aqueous oxidation of the Si-Si bond of SiH2(OH)-SiH2CH3 (a cluster model of carbon-doped silicon) by H2O2, microsolvated by 3 additional H2O, c(etchant) = 1 mol/L, oxidation in multiple steps
functional: DLPNO-CCSD(T)/CBS//B3LYP-D4 plus ωB97M-V/SMD solvation
remark: this method missed its lab check
complexation free energy at 25 °C (reactant complex minus separated reactants): 28.4 kJ mol⁻¹
G(TS1) − ΣG(isolated reactants) at 25 °C (Si–O bond formation and 2 H transfers): 98.0 kJ mol⁻¹
free energy ΔG of the reaction intermediate referenced to infinitely separated reactants (adduct, 25 °C): 95.6 kJ mol⁻¹
Gibbs free energy of TS2 (Si–O formation, Si–Si and O–O cleavage, H transfer) relative to the separated reactants at 25 °C: 114.8 kJ mol⁻¹
relative free energy of the product complex (PC) at 25 °C, with the sum of the isolated reactants set to zero: -533.5 kJ mol⁻¹

amorphous In-Ga oxide (In:Ga = 1:1), O atom (bonded to 2 In and 2 Ga; 3.56 Å from the defect) at interstitial H (charge -1; as a hydroxyl; nearest metals Ga at 2.4 Å, Ga at 2.4 Å, Ga at 2.6 Å, In at 2.9 Å and In at 3.1 Å)
functional: HSE06 on r²SCAN geometries
remark: such values missed their lab check; a learned potential made the glass; it may ionize in a larger cell; metals trap two of the electrons, and in HSE06 such forms are almost never as stable as charge +1; includes a lasting rearrangement of the glass
C_Q (e²qQ/h) of ¹⁷O: 4.03 MHz